First-principles data

r2SCAN meta-GGA run on Rh3Zn2Si [Cmmm] finished: total magnetic moment per atom = 0.00 μB per atom
r2SCAN meta-GGA run on CsCl-type VRu finished: formation energy = -0.31 eV atom⁻¹
r2SCAN meta-GGA run on MnFeAl4 [P4/mmm] finished: formation energy = -0.23 eV atom⁻¹
r2SCAN+rVV10 run on PrVO4 (1 0 0) [I4_1/amd] (remark: 4f levels left out) finished: VBM depth below vacuum = 7.34 eV
HSE06 hybrid DFT run on RbSb2Se4 [P-1] finished: theoretical minimum direct band gap = 2.02 eV
the study of adsorption in HSE06 (starting from r2SCAN's structures) run on Ta2NbRu (1 1 0) [Fm-3m] finished: Ead of H using HSE06 = -1.106 eV
r2SCAN meta-GGA run on Mo12CrSi23 [P1] finished: average volume per atom = 13.4 Å3/atom
r2SCAN+rVV10 run on Chevrel-phase Mo3Te4 finished: theoretical VBM–CBM gap = 0.00 eV; vs experiment: band gap 0 eV (hR15, a metal, no gap)
the study of a defect (r2SCAN, against HSE06's band edges) run on B [Pnnm], Cu on B's site finished: defect formation energy E_f (EF at midgap, most favorable chemical potentials) = 2.40 eV
r2SCAN+rVV10 run on gamma-CuBr (1 1 0) [F-43m] finished: semilocal EA = 4.35 eV, ionisation potential from a semi-local functional = 5.24 eV
DFT-LDA run on ZrMoSi (2 1 0) [Pnma] finished: WF = 4.57 eV
r2SCAN meta-GGA run on CePdCuSi2 [I-4m2] finished: total magnetic moment per atom = 0.00 μB per atom
r2SCAN meta-GGA run on Ag2SiP2 [I-42d] finished: modulus of rigidity (G) = 41 GPa, Young's modulus E = 107 GPa
r2SCAN meta-GGA run on Cs2SnSb2S6 (10-11) [P-3] finished: specific surface energy = 0.22 J m-2
r2SCAN meta-GGA run on PdAg2S (5 3 0) [Cmcm] finished: specific surface energy = 0.71 J m-2
r2SCAN meta-GGA run on RhSn2 [Cmce] finished: formation energy = -0.40 eV atom⁻¹
r2SCAN+rVV10 run on cristobalite-type BAsO4 finished: electron density-of-states effective mass = 0.64 m_0, hole DOS mass = 8.75 m_0, minimum interband spacing to the next-higher band over near-edge electron states = 2.93 eV, smallest principal value of the conduction-band effective mass tensor = 0.60 m_0, effective electron mass mn* in the direction of largest mass = 0.68 m_0, absolute CBM offset between spin channels = 0.00 eV
HSE06 with spin-orbit coupling where it matters, at 300 K run on PbDyCuSe3 [Pnma] (remark: without spin-orbit coupling) finished: density of states effective mass of holes calculated with the HSE06 hybrid functional = 2.20 m_0
r2SCAN+rVV10 run on A15 Nb3Al [Pm-3n], (310) surface finished: specific surface energy = 2.50 J m-2
r2SCAN+U, scaled to measurement run on double perovskite Ba2MgWO6 [Fm-3m] finished: Eem(Mn²⁺) from r²SCAN+U = 1.56 eV
r2SCAN meta-GGA run on orthorhombic-I ZrO2 finished: ρ_calc = 6.04 g/cm³, energy above the lowest-energy combination of other phases = 13 meV atom⁻¹, cohesive energy per atom = 7.52 eV atom⁻¹; vs experiment: ZrO2 (P21/c): cohesive energy 7.59 eV per atom (atomization enthalpy at 298 K, from measured heats, thermochemical cycle); ZrO2 (monoclinic, P21/c): density 5.7 g/cm³ (given as specific gravity)
r2SCAN+rVV10 run on NiZnGa [I4/mmm] finished: total magnetic moment per atom = 0.00 μB per atom
r2SCAN meta-GGA run on Ir2Cu [P-3m1] finished: formation energy = 0.06 eV atom⁻¹
r2SCAN+rVV10 run on Ti3Sn7O20 [Cmmm] finished: average volume per atom = 11.5 Å3/atom
r2SCAN meta-GGA run on WSiO5 [P4/n] finished: ρ_calc = 5.77 g/cm³, energy above the lowest-energy combination of other phases = 25 meV atom⁻¹, cohesive energy per atom = 6.43 eV atom⁻¹
r2SCAN+rVV10 run on B20 RuSi finished: average volume per atom = 12.9 Å3/atom
r2SCAN meta-GGA run on LiPd2Bi [Fm-3m] finished: average volume per atom = 17.1 Å3/atom
RPA on RPBE's orbitals, for r2SCAN's lowest face run on HfZr3C4 [Pm-3m] finished: surface formation energy calculated within the random-phase approximation (RPA) = 2.04 J m-2
RPBE run on Ag3CdIn (0 1 0) [P2_1/m] (remark: on (010), next to Ag, Cd and In) finished: RPBE energy barrier for O2 dissociation from the molecularly adsorbed state = 0.30 eV, DFT-RPBE transition state energy for dissociative chemisorption of O2 = -0.04 eV, RPBE energy of O2 fragments coadsorbed on neighboring sites = -2.02 eV
an optimally tuned hybrid (PBE-based, with a spin-orbit correction) run on ZnMoO4 [P2/c] finished: theoretical difference between the minimum direct gap and the fundamental gap with the optimally tuned hybrid functional = 0.03 eV
RPA, on RPBE's structures run on Sr3Rh8B6 (0 0 1) [Fmmm] finished: CO adsorption energy (RPA) = -1.74 eV
r2SCAN meta-GGA run on NbMo2 [Fmmm] finished: bulk modulus B0 = 238 GPa